First-principles data

With r²SCAN on r²SCAN+rVV10 geometries, we obtain for the adsorbed product of the step OH* + NH3 → NH2* + H2O on hydroxylated bixbyite In₂O₃(111) surface with 3.4 bridging OH groups per nm² (coverage 0.56 per nm²) (remark: the product may have lower forms) a ΔVL on adsorption with respect to the adsorbate-free substrate of -0.02 eV.